First-principles data

compound & space group & case & functional & result \\
\hline
RhNi$_6$Cu & P4/mmm & - & GGA-PBEsol & lattice constant a 3.530 Å; lattice constant c 7.031 Å; density 9.831 g/cm³; mean distance to the nearest neighbour 2.475 Å \\
C2S (Ca$_2$SiO$_4$) & I4/mmm & at 16 GPa & GGA-PBEsol & elastic constant C33 441.6 GPa; elastic constant C44 110.2 GPa; Poisson's ratio (Hill average) 0.269; longitudinal speed of sound in a polycrystal 9.919 km/s; transverse speed of sound in a polycrystal 5.574 km/s; elastic Debye temperature 864.3 K \\
VZnGa$_2$ & I$\bar{4}$m2 & -1.2% uniaxial strain parallel to [001] & GGA-PBEsol & density of states within about 0.2 eV of the Fermi level 0.522 states/eV per atom; mean Fermi velocity 3.490 10⁵ m/s; energy relative to the unstrained cell 1.429 meV/atom; uniaxial stress, positive in tension -2.563 GPa \\
PbZrPI & R3m & - & r2SCAN meta-GGA & density of states within about 0.2 eV of the Fermi level 0.610 states/eV per atom; mean Fermi velocity 2.437 10⁵ m/s \\